Simulation summary

[DFT (PBEsol)] Ba3Mg2Ir4 (Amm2): volume = 24.8 Å³ per atom